{"compound": "F-43m ZnTe containing 2.8×10²⁰ cm⁻³ of P_Te defects (1.56% of Te sites)", "system": "ordered neutral dopants, r2SCAN+rVV10 lattice parameters of the pristine host, spin-orbit coupling neglected", "method": "r2SCAN", "remark": "not checked against measurements", "number of free holes contributed by each dopant atom": 1}
{"compound": "F-43m CdTe containing 9.0×10²⁰ cm⁻³ of As_Te defects (6.25% of Te sites)", "system": "ordered neutral dopants, r2SCAN+rVV10 lattice parameters of the pristine host, spin-orbit coupling neglected", "method": "r2SCAN", "remark": "not checked against measurements", "number of free holes contributed by each dopant atom": 1}
{"compound": "F-43m ZnTe containing 2.8×10²⁰ cm⁻³ of N_Te defects (1.56% of Te sites)", "system": "ordered neutral dopants, r2SCAN+rVV10 lattice parameters of the pristine host, spin-orbit coupling neglected", "method": "r2SCAN", "remark": "not checked against measurements", "number of free holes contributed by each dopant atom": 1}
{"compound": "F-43m GaAs containing 6.9×10²⁰ cm⁻³ of Sn_As defects (3.12% of As sites)", "system": "periodic dopants in charge state q = 0, undoped lattice parameters from r2SCAN, w/o SOC", "method": "LAK on r2SCAN geometries", "remark": "not checked against measurements", "number of free holes contributed by each dopant atom": 1}
{"compound": "F-43m ZnSe containing 6.9×10²⁰ cm⁻³ of P_Se defects (3.12% of Se sites)", "system": "periodic dopants in charge state q = 0, undoped lattice parameters from r2SCAN, w/o SOC", "method": "LAK on r2SCAN geometries", "remark": "not checked against measurements", "number of free holes contributed by each dopant atom": 1}
{"compound": "F-43m ZnTe containing 5.6×10²⁰ cm⁻³ of Cu_Zn defects (3.12% of Zn sites)", "system": "ordered neutral dopants, r2SCAN+rVV10 lattice parameters of the pristine host, spin-orbit coupling neglected", "method": "TASK on r2SCAN geometries", "remark": "not checked against measurements", "number of free holes contributed by each dopant atom": 1}
{"compound": "heavily cadmium-doped AlP (F-43m, 1.5×10²¹ dopant atoms/cm³ on 6.25% of the aluminum sites)", "system": "periodic dopants in charge state q = 0, undoped lattice parameters from r2SCAN, w/o SOC", "method": "r2SCAN", "remark": "not checked against measurements", "number of free holes contributed by each dopant atom": 1}
{"compound": "F-43m InP containing 6.1×10²⁰ cm⁻³ of Ca_In defects (3.12% of In sites)", "system": "ordered neutral dopants, r2SCAN+rVV10 lattice parameters of the pristine host, spin-orbit coupling neglected", "method": "LAK on r2SCAN geometries", "remark": "not checked against measurements", "number of free holes contributed by each dopant atom": 1}
{"compound": "γ-InSe (R3m) with Zn on 6.25% of the In sites (1.1×10²¹ cm⁻³)", "system": "bulk layered crystal, periodic array of neutral dopants, site beside 3 Se and 1 In (in its layer's lower half, along z), at the undoped r2SCAN+rVV10 lattice, site symmetry 3m, no spin-orbit coupling", "method": "LAK on r2SCAN+rVV10 geometries", "remark": "not checked against measurements; another form is close in energy, and other methods may prefer it", "number of free holes contributed by each dopant atom": 1}
{"compound": "heavily mercury-doped InP (F-43m, 1.2×10²¹ dopant atoms/cm³ on 6.25% of the indium sites)", "system": "ordered neutral dopants, r2SCAN+rVV10 lattice parameters of the pristine host, spin-orbit coupling neglected", "method": "TASK on r2SCAN geometries", "remark": "not checked against measurements", "number of free holes contributed by each dopant atom": 1}
{"compound": "GaAlAs2 (P-4m2) with Zn on 3.12% of the Al sites (3.4×10²⁰ cm⁻³)", "system": "ordered alloy, periodic array of neutral dopants, at the undoped r2SCAN lattice, no spin-orbit coupling", "method": "r2SCAN", "remark": "not checked against measurements", "number of free holes contributed by each dopant atom": 1}